bare Pnma-NiSi(010) (shortest cell edge along b), surface Ni atom (bonded to 4 Si, and to Cl of the adsorbate; 0.2 Å above the adsorbate-free surface's top heavy atom) beside intact adsorbed GaCl3, surface coverage 0.89 nm⁻²; RPBE ΔSCF on r²SCAN+rVV10 geometries (remark: its lab check passed, but had no case like this; the thin slab distorts; the surface is metastable, as it has a lower form; partly dissociated, with a bond stretched by over 18%; its calibration, in a metal, may not carry over; at best metastable, as a reacted form is lower); Ni 2p3/2 binding energy (referenced to the Fermi level, calibrated to one measured line) 852.87 eV